Computed values

crystal & method & remark & result \\
\hline
non-crystalline Ge39As31Se30 (at.%) & r2SCAN+rVV10 & a learned potential made the glass & mass density 4.848 g/cm3; Young's modulus of elasticity 36.8 GPa; mean number of nearest neighbours 3.09; mean nearest-neighbour bond distance 2.464 Å; ΔEf -0.0224 eV per atom \\
non-crystalline Ge6As30Te17Se47 (at.%) & r2SCAN with HSE06's shift & a learned potential made the glass; this method failed a lab check: Tauc gap, between like materials & computed E_Tauc 1.26 eV \\
non-crystalline Ga12Ge46As11Se31 (at.%) & r2SCAN with HSE06's shift & a learned potential made the glass & refractive index at a wavelength of 1550 nm 4.119 \\
amorphous Al42La36Hf11Ti11 oxide & r2SCAN with HSE06's shift & a learned potential made the glass & computed E_Tauc 4.65 eV; refractive index at a wavelength of 633 nm 1.935 \\
non-crystalline Hf0.58Al0.42O1.172N0.412 & r2SCAN+rVV10 & a learned potential made the glass & mass density 7.523 g/cm3; Young's modulus of elasticity 168 GPa; mean cation coordination number 5.38; mean nearest-neighbour bond distance 2.024 Å; ΔEf -2.97 eV per atom \\
non-crystalline Ge16Sb28Te27Se29 (at.%) & r2SCAN with HSE06's shift & a learned potential made the glass; this method failed a lab check: Tauc gap, between like materials & computed E_Tauc 0.774 eV \\
non-crystalline (ZrO2)0.57(HfO2)0.27(TiO2)0.16 & r2SCAN with HSE06's shift & a learned potential made the glass & computed E_Tauc 4.37 eV; refractive index at a wavelength of 633 nm 2.177 \\
non-crystalline (TiO2)0.844(Ta2O5)0.156 & r2SCAN & a learned potential made the glass & low-frequency dielectric constant 25.5 \\
non-crystalline (HfO2)0.63(SiO2)0.3(TiO2)0.07 & r2SCAN & a learned potential made the glass & low-frequency dielectric constant 12.7 \\
non-crystalline Hf0.54Si0.35La0.11O0.778N0.778 & r2SCAN+rVV10 & a learned potential made the glass & mass density 7.389 g/cm3; Young's modulus of elasticity 150 GPa; mean cation coordination number 5.41; mean nearest-neighbour bond distance 2.094 Å; ΔEf -2.47 eV per atom \\
non-crystalline Si0.73Al0.27O0.856N0.673 & r2SCAN with HSE06's shift & a learned potential made the glass & computed E_Tauc 5.22 eV; refractive index at a wavelength of 633 nm 1.785 \\
non-crystalline Ge27As36Te37 (at.%) & r2SCAN with HSE06's shift & a learned potential made the glass & refractive index at a wavelength of 1550 nm 4.353 \\
non-crystalline (TiO2)0.63(Nb2O5)0.219(Ta2O5)0.151 & r2SCAN+rVV10 & a learned potential made the glass & mass density 4.991 g/cm3; Young's modulus of elasticity 99.6 GPa; mean cation coordination number 5.57; mean nearest-neighbour bond distance 1.944 Å; ΔEf -3.07 eV per atom \\
non-crystalline Si0.81Al0.12Y0.07O0.487N0.945 & r2SCAN+rVV10 & a learned potential made the glass & mass density 3.090 g/cm3; Young's modulus of elasticity 184 GPa; mean cation coordination number 4.16; mean nearest-neighbour bond distance 1.801 Å; ΔEf -1.74 eV per atom \\
non-crystalline (HfO2)0.497(Al2O3)0.13(SiO2)0.203(ZrO2)0.169 & r2SCAN with HSE06's shift & a learned potential made the glass & computed E_Tauc 5.58 eV; refractive index at a wavelength of 633 nm 1.913 \\
amorphous Si68Al25Y7 oxide & a learned potential & - & mass density 2.503 g/cm3; number density of atoms 69.61 atoms/nm³; mean cation coordination number 4.196 \\
amorphous Si57Sc29Al14 oxynitride with 21% N & r2SCAN & a learned potential made the glass & formation energy E_f -2.724 eV per atom \\
a-Co74B19P7 (at.%) & r2SCAN & a learned potential made the glass & mass density 8.093 g/cm3; mean number of nearest neighbours 12.0; mean nearest-neighbour bond distance 2.398 Å; ΔEf -0.0276 eV per atom \\
non-crystalline (SiO2)0.603(B2O3)0.117(SrO)0.168(TiO2)0.112 & r2SCAN+rVV10 & a learned potential made the glass & mass density 2.739 g/cm3; Young's modulus of elasticity 57.6 GPa; mean cation coordination number 4.39; mean nearest-neighbour bond distance 1.866 Å; ΔEf -2.97 eV per atom \\
non-crystalline (Al2O3)0.351(SiO2)0.649 & r2SCAN with HSE06's shift & a learned potential made the glass & computed E_Tauc 6.21 eV; refractive index at a wavelength of 633 nm 1.569 \\
non-crystalline (Nb2O5)0.235(ZrO2)0.407(TiO2)0.358 & r2SCAN & a learned potential made the glass & low-frequency dielectric constant 27.2 \\
amorphous In45Zn39Ga10Ge6 oxide & r2SCAN with HSE06's shift & a learned potential made the glass & refractive index at a wavelength of 633 nm 2.087 \\
amorphous Hf37Zr36Y27 oxide & r2SCAN & a learned potential made the glass & low-frequency dielectric constant 22.0 \\
amorphous Hf54Sc35Sr11 oxide & r2SCAN with HSE06's shift & a learned potential made the glass & computed E_Tauc 5.52 eV; refractive index at a wavelength of 633 nm 2.041 \\